(0001)-oriented wurtzite Al$_{0.67}$Sc$_{0.33}$N between shorted (111)-oriented platinum electrodes (8 cation planes thick, ordered alloy with zigzag chains of the rarer cation, fcc Pt strained to fit the film, abrupt single-domain model, with 1/3 H added for each outermost cation at its top interface, polarized away from the top interface) was studied in r2SCAN+rVV10 (remark: not checked against measurements), where its polarisation perpendicular to the film for its central atomic structure at E = 0, relative to the h-BN-like layered phase equals 107.9 μC/cm², its electric displacement field at the center of the film equals 108.4 μC/cm², its out-of-plane strain at the film center relative to bulk with the same in-plane lattice parameters equals 0.2 % and its average out-of-plane polar off-centering of cations relative to anions in the bulk equals 0.50 angstrom.
interstitial B in a stack of amorphous SiO2 between Mo(110) electrodes with 1.8 more O per nm² (1.7 Å from the electrode's outer plane at interface 1, 8.9×10¹³ per cm²) was studied in PBEsol (remark: one site in one model; includes a wider rearrangement of the stack; another form of the defect shifts it differently; only its sign was checked against measurements), where its electron injection barrier shift (positive = EWF increase) equals -0.24 eV.
Within DD-r2SCAN, Cu on Mg's site in MgO (space group Fm-3m) (in its lowest form at each charge) (remark: not checked against measurements) is found to have a V$_{rel}$ (q = +1, E$_F$ = VBM) of -1.8 Å^3 and a charge-state +1 relaxation volume, Fermi level pinned to the conduction band edge of 8.6 Å^3.
a free pair of neutral sulfur and argon atoms (lowest electronic state found, relative to the separate atoms) was studied in scalar-relativistic MP2 (remark: not checked against measurements), where its interaction energy at a separation of 0.3 Å equals 2559.1 eV, its interaction energy at a separation of 0.35 Å equals 1819.8 eV, its interaction energy at a separation of 0.4 Å equals 1289.7 eV, its interaction energy at a separation of 0.45 Å equals 939.0 eV, its interaction energy at a separation of 0.5 Å equals 704.2 eV and its interaction energy at a separation of 0.6 Å equals 428.2 eV.
Within RPBE ΔSCF on r2SCAN+rVV10 geometries, a Cl atom (in BCl2; bonded to B) of reacted BCl3 (split into BCl2 (on Co and Si) and Cl (on Co and Si)) on CoSi$_2$(111) without adsorbates, its outer trilayer consisting of one Co plane between two Si planes (coverage 0.91 per nm²) (remark: not checked against measurements; other products may be lower) is found to have a Cl 2p3/2 binding energy shift relative to Cl bonded to B in gas-phase BCl$_3$ (work function of the adsorbate-free surface added) of -2.70 eV.
The reaction Si2Cl6 → Si2Cl5* + Cl* at a full inhibitor layer of butanethiol (bound by BuSH → C4H9S* + ½ H2; 6.1 per nm²), less one molecule per cell, on bare Cu(111) (1.48 nm² cell) was studied in optB88-vdW//r2SCAN+rVV10 (remark: not checked against measurements; the inhibitors move aside, over an unknown barrier), where its energy of the transition state with respect to the separated reactants equals 1.22 eV, its activation barrier from the adsorbed state equals 2.03 eV, its TS energy on the inhibited surface relative to that on the uninhibited surface, each at its best site equals 1.09 eV and its ΔE, separated reactants → adsorbed products equals 1.18 eV.
Within HSE06, polar orthorhombic (Pca2_1) ZrO$_2$, Y on 12.5% of cation sites, Ge on 6.25% of cation sites, compensating O vacancies on 3.12% of O sites (stress-free, one quasi-random Zr26Y4Ge2O62 cell, single domain, axis 1 the long one and 3 along the polarization as counted from fluorite) (remark: not checked against measurements; the polar phase is strongly distorted; functionals disagree widely) is found to have a piezoelectric tensor component d$_{33}$ of -1.2 pm/V and an effective d33,f of a film clamped by its substrate, along c of -1.49 pm/V.
MoOCl$_4$-adsorbed hydroxylated anatase TiO$_2$ (001) surface, 4.7 terminal OH groups/nm² (coverage 0.78 per nm², intact) was studied in rev-vdW-DF2//r2SCAN+rVV10 (remark: not checked against measurements; the real surface's reconstruction is left out), where its E$_{ads}$ (negative for stable adsorption) equals -0.90 eV.
surface decomposition of SiH$_2$Br$_2$* to SiHBr$_2$* + H* on the Si termination of TiSi$_2$(111) in the C54 phase was studied in r2SCAN+rVV10//rev-vdW-DF2 (remark: the same calculation in rev-vdW-DF2 missed its lab check; no saddle, as the path falls straight to the products; the top lies below the separated reactants or products), where its proposed-path barrier height above the adsorbed initial state equals -0.02 eV and its peak energy of the proposed reaction pathway with respect to the gaseous reactant equals -0.60 eV.
Within PBE0-D3(BJ)//ωB97X-D3(BJ), the gas-phase dissociative electron attachment e⁻ + WCl2Br3 → WCl2Br2 + Br⁻ (remark: not checked against measurements) is found to have a thermochemical threshold at 0 K of -1.14 eV.
Within r2SCAN+rVV10, the band of the O-H stretch of hydrogen-bonded OH bonded to Si (3 modes per cell) at the reacting site before the step O-H* + SiMe3(NMe2) → O-SiMe3* + HNMe2 on OH/4H-SiC(0001) (1 ML, Si on-top sites) (1.0 nm² cell) (remark: not checked against measurements; an idealized termination) is found to have an infrared intensity per cell for polarization perpendicular to the surface of 34 km/mol.
Within r2SCAN+rVV10, the etch step (*Si)2Ge(OH)2 + H2O(g) + H2O(g) → (*Si)Ge(OH)3 + *SiH + H2O(g) (H2O breaking the Ge-Si back bond, with a second H2O as the proton's relay; once the site has reacted with 1 H2O) on H/Si$_{0.5}$Ge$_{0.5}$(100)-(2×1) at a coverage of one H on each dimer atom (at the Ge that starts bonded to O at 1.79, O at 1.81, Si at 2.40 and Si at 2.41 Å, whose 2.40 Å bond breaks, 1.22 nm² cell) (remark: its k-points omit Γ, so the gap may be too wide; one random arrangement of the alloy) is found to have a vacuum-aligned HOMO level of the starting slab of -5.09 eV, a vacuum-aligned LUMO level of the starting slab of -3.40 eV and a position of the slab's highest occupied electronic level after the step and loss of any gaseous product (vacuum level set to zero) of -5.00 eV.
A Ga atom (bonded to 4 O and 1 H; to 4 O without the defect; 1.80 Å from the defect) at interstitial H (charge -1; as H on metal; nearest metals Zn at 1.7 Å, Ga at 1.8 Å, Zn at 2.2 Å, Ga at 2.9 Å and Ga at 3.1 Å) in low-density a-InGaZnO$_4$ (ρ = 5.53 g/cm³) was studied in HSE06 on r2SCAN geometries (remark: such values missed their lab check; a learned potential made the glass; usually not the lowest form at this charge), where its nuclear quadrupole coupling constant C_Q of ⁷¹Ga equals -10.8 MHz.
hexagonal Pd$_2$Ge (r2SCAN structure) was studied in r2SCAN+SOC, where its ρλ along the a axis at constant λ equals 20.1 ×10⁻¹⁶ Ω m², its ρ₀λ product along c (constant mean free path approximation) equals 13.4 ×10⁻¹⁶ Ω m² and its product of bulk resistivity and electron mean free path ρ$_{0λ}$ (constant λ, conductivity averaged over directions) equals 17.2 ×10⁻¹⁶ Ω m².
a freestanding HfO$_2$ membrane with (001) faces and 4 cation layers, derived from the monoclinic P21/c polymorph (with 2 × (O replaced by 2 F) on each face per 26 Å² cell) was studied in r2SCAN+rVV10 (remark: not checked against measurements), where its layer-averaged bond length for cation layer 1 (layer 1 outermost, both faces averaged) equals 2.074 angstrom and its layer-averaged bond length for cation layer 2 (layer 1 outermost, both faces averaged) equals 2.128 angstrom.
Within CCSD(T)//ωB97X-D3(BJ), the gas-phase dissociative electron attachment e⁻ + GaMeI2 → GaMeI⁻ + I (remark: not checked against measurements) is found to have a thermochemical threshold at 0 K of 0.93 eV.
A Ga atom (bonded to 4 O; to 5 O without the defect; 1.99 Å from the defect) at an O vacancy (charge 0; the missing O was bonded to 1 In and 3 Ga; nearest metals In at 1.8 Å, Ga at 2.0 Å, Ga at 2.3 Å, Ga at 2.3 Å and Zn at 3.5 Å) in amorphous In-Ga-Zn oxide (In:Ga:Zn = 2:3:1) was studied in r2SCAN (remark: such values missed their lab check; a learned potential made the glass), where its nuclear quadrupole coupling constant C_Q of ⁷¹Ga equals -25.8 MHz and its asymmetry parameter of the nuclear quadrupole interaction equals 0.31.
A C atom (in a molecule with no bond to the surface; bonded to 2 H, N and C; one of 2 alike) of intact adsorbed SiMe3(NEt2) on amorphous SiO$_2$ surface with OH at an areal density of 4.1 nm⁻² (coverage 0.69 per nm²) was studied in PBEsol ΔSCF on r2SCAN+rVV10 geometries (remark: its lab check passed, but had no case like this; one small patch, and a learned potential made the glass; the surface is metastable, as it has a lower form; at best metastable, as a reacted form is lower), where its C 1s XPS binding energy referred to the vacuum level of the surface before adsorption and calibrated to a single measured peak equals 291.46 eV.
Within r2SCAN-D4/SMD//B3LYP-D4 with no outer waters and a literature proton hydration energy, the formation of [Pb(OH)$_3$]⁻ from aqueous [Pb(OH)$_2$(H$_2$O)$_2$] with release of H$_2$O and H⁺ (remark: the same calculation in ωB97M-V/SMD missed its lab check; the method's mean absolute error on like measurements is 4.0 log units) is found to have an acid dissociation exponent at 25 °C of 12.4.
Within ωB97M-V//ωB97X-D3(BJ), the gas-phase dissociation BOF⁺ → BO⁺ + F (remark: not checked against measurements) is found to have an E$_{diss}$ at 0 K of 7.04 eV.
N_O in amorphous In-Ga-Zn-O (In:Ga:Zn = 2:1:3) (at an O site originally bonded to Ga at 1.87 Å, Zn at 1.97 Å, Zn at 2.02 Å, Zn at 2.20 Å, Fermi level at the conduction band minimum, against ½N2 and ½O2) was studied in HSE06 (remark: a learned potential made the glass; not checked against measurements, and a related check on crystals missed; one site in one model), where its E$_{form}$, charge state +1 equals 5.57 eV and its E$_{form}$, charge state -1 equals 4.05 eV.
Within r2SCAN on r2SCAN+rVV10 geometries, a surface Al atom (bonded to 9 Al, and to Cl of the adsorbate; 0.2 Å above the adsorbate-free surface's top heavy atom; one of 2 alike) beside intact adsorbed SiH2Cl2 on Al(111) (clean surface) (coverage 0.91 per nm²) (remark: partly dissociated, with a bond stretched by over 18%; at best metastable, as a reacted form is lower) is found to have a Bader charge on Al in the ground state of 0.55 e and a final-state partial charge on Al from Bader analysis, including the charge of the core hole of -0.70 e.
SiClN(CH$_3$)$_2$ on the Si-terminated PtSi(011) surface (axes b < a < c) was studied in r2SCAN+rVV10//rev-vdW-DF2 (remark: the same calculation in rev-vdW-DF2 missed its lab check), where its E$_f$ vs. CH$_4$(g), NH$_3$(g), SiH$_4$(g), HCl(g) and H$_2$(g) equals -0.83 eV.
Within r2SCAN with a full core hole, an O atom (neighbours In at 2.06 Å (which has 6 O), In at 2.11 Å (6 O), In at 2.17 Å (5 O)) in amorphous In2O3 (defect-free, quenched sample 3, 1 eV broadening, energy scale calibrated to ZnO's measured peak) (remark: not checked against measurements; a learned potential made the glass) is found to have a peak absorption cross section at the oxygen K edge (1st peak out of 3) of 1.03 Mb, a σ$_{peak}$ (O K-edge, 2nd of 3 peaks) of 0.63 Mb and a σ$_{peak}$ (O K-edge XAS, peak 3 of 3) of 0.68 Mb.